Simulation summary

| Compound | Functional | Electron barrier [eV] | Hole barrier [eV] | lab value |
|---|---|---|---|---|
| silicon(110) with an yttrium overlayer | r2SCAN with HSE06 band edges | 0.29 | 0.83 | Y on Si: Schottky barrier for electrons 0.4 eV (n-type), Schottky barrier for holes 0.68 eV ((100) face, p-type, polycrystalline contact, I-V) |